DFT results

Crystal; Space group; Functional; Result
Ti3IrCo2; P-3m1; DFT-PBEsol; "lattice constant a 4.237 Å; lattice constant c 10.37 Å; density 9.345 g/cm³; mean distance to the nearest neighbour 2.544 Å; shortest distance from Ir to its first shell of neighbours 2.595 Å; longest distance from Ir to its first shell of neighbours 3.004 Å"
tin monoxide (SnO); No. 64; revTPSS; electron effective mass 0.28 m_e